Simulation summary

1. C1 N1 Na1 S1 (Pnma): DD-RSH-CAM calculated band gap E$_g$ 7.29 eV